Computed values

Measurements on InN (P63mc) find an electron affinity of 5.8 eV (approximate value). We ran HSE06 hybrid DFT on the (10-10) surface of wurtzite InN (space group P63mc) (9.3 Å film) and found that its E_vac − E_CBM is 4.7 eV.